First-principles data

low-density a-InGaZnO₄ (ρ = 5.24 g/cm³), In atom (with a share of the trapped electrons; neighbours O at 2.04, 2.13 and 2.22 Å; nearest metal In at 2.78 Å; 2.87 Å from the defect) at interstitial H (charge -1; as a hydroxyl; nearest metals Zn at 2.3 Å, Zn at 2.6 Å, In at 2.9 Å, In at 3.0 Å and In at 3.3 Å); LAK ΔSCF on r²SCAN geometries (remark: not checked against measurements; a learned potential made the glass; metals trap two of the electrons, and in HSE06 such forms are almost never as stable as charge +1; without the cell's charged background, about 0.2 eV higher per unit of positive charge); In 3d core-level binding energy shift relative to the In average in the defect-free film: 0.38 eV
bixbyite In2O3 [Ia-3], interstitial F next to interstitial H, charge 0, atom: In with 5 O at 2.11 to 2.21 Å and 1 F at 2.14 Å, 2.1 Å from the defect; r²SCAN ΔSCF (remark: such values missed their lab check, which had only other elements); In 3d core-level shift relative to the same site in the perfect crystal: 0.09 eV; In 3d core-level shift with respect to the site-averaged pristine bulk value: 0.10 eV; In 3d initial-state CLS vs. the equivalent site in defect-free bulk: 0.02 eV; core-hole screening component of the indium 3d XPS chemical shift vs. the same crystallographic site in the defect-free crystal: 0.07 eV
amorphous In-Ga-O with In:Ga = 1:5, In atom (with a share of the trapped electrons; neighbours O at 2.11, 2.17, 2.28, 2.28 and 2.46 Å; nearest metal Ga at 2.81 Å; 2.15 Å from the defect) at an O vacancy (charge 0; the missing O was bonded to 1 In and 3 Ga; nearest metals Ga at 1.3 Å, In at 2.2 Å, Ga at 2.4 Å, Ga at 3.0 Å and In at 3.5 Å); r²SCAN ΔSCF (remark: not checked against measurements; a learned potential made the glass); In 3d core-level binding energy shift relative to the In average in the defect-free film: -0.46 eV
amorphous In-Ga-O with In:Ga = 1:1, In atom (with a share of the trapped electrons; neighbours O at 2.07, 2.17, 2.26 and 2.37 Å; nearest metal Ga at 2.65 Å; 1.45 Å from the defect) at an O vacancy (charge 0; the missing O was bonded to 1 In and 3 Ga; nearest metals In at 1.5 Å, Ga at 1.6 Å, Ga at 2.7 Å, Ga at 2.7 Å and Ga at 3.1 Å); HSE06 ΔSCF on r²SCAN geometries (remark: not checked against measurements; a learned potential made the glass; includes a lasting rearrangement of the glass); In 3d core-level binding energy shift relative to the In average in the defect-free film: -0.47 eV
amorphous In-Zn-O with In:Zn = 1:5, In atom (neighbours O at 2.16, 2.17, 2.17 and 2.23 Å; H at 1.76 Å; nearest metal Zn at 3.05 Å; 1.76 Å from the defect) at an O vacancy holding two H (charge +2; as one H on metal and a hydroxyl; the missing O was bonded to 3 In; nearest metals In at 2.1 Å, In at 2.2 Å, In at 2.9 Å, Zn at 3.5 Å and In at 3.6 Å); HSE06 ΔSCF on r²SCAN geometries (remark: not checked against measurements; a learned potential made the glass; without the cell's charged background, about 0.2 eV higher per unit of positive charge); In 3d core-level binding energy shift relative to the In average in the defect-free film: 0.15 eV
amorphous oxide with a metal composition of In:Ga:Zn = 4:1:1, In atom (with a share of the trapped electrons; neighbours O at 2.14, 2.15, 2.20 and 2.22 Å; nearest metal In at 3.02 Å; 1.61 Å from the defect) at an O vacancy (charge 0; the missing O was bonded to 4 In; nearest metals In at 1.6 Å, In at 2.0 Å, In at 2.2 Å, In at 2.6 Å and Ga at 3.7 Å); LAK ΔSCF on r²SCAN geometries (remark: not checked against measurements; a learned potential made the glass; it may ionize in a larger cell); In 3d core-level binding energy shift relative to the In average in the defect-free film: -0.51 eV
amorphous oxide with a metal composition of In:Ga:Zn = 4:2:3, In atom (with a share of the trapped electrons; neighbours O at 2.14, 2.15 and 2.24 Å; nearest metal Zn at 2.52 Å; 1.83 Å from the defect) at an O vacancy holding one H (charge -1; as H on metal; the missing O was bonded to 1 In, 1 Ga and 1 Zn; nearest metals Zn at 1.8 Å, In at 1.8 Å, In at 2.8 Å, In at 2.9 Å and Ga at 3.1 Å); r²SCAN ΔSCF (remark: not checked against measurements; a learned potential made the glass; metals trap two of the electrons, and in HSE06 such forms are almost never as stable as charge +1; without the cell's charged background, about 0.2 eV higher per unit of positive charge); In 3d core-level binding energy shift relative to the In average in the defect-free film: -0.52 eV
amorphous In-Ga-O with In:Ga = 2:1, In atom (neighbours O at 2.11, 2.17, 2.23, 2.26, 2.38 and 2.61 Å; H at 1.86 Å; nearest metal Ga at 3.00 Å; 1.86 Å from the defect) at an O vacancy holding one H (charge -1; as H on metal; the missing O was bonded to 2 In and 1 Ga; nearest metals In at 1.4 Å, In at 1.9 Å, Ga at 2.2 Å, In at 3.4 Å and In at 3.4 Å); HSE06 ΔSCF on r²SCAN geometries (remark: not checked against measurements; a learned potential made the glass; metals trap two of the electrons, and in HSE06 such forms are almost never as stable as charge +1; without the cell's charged background, about 0.2 eV higher per unit of positive charge); In 3d core-level binding energy shift relative to the In average in the defect-free film: -0.46 eV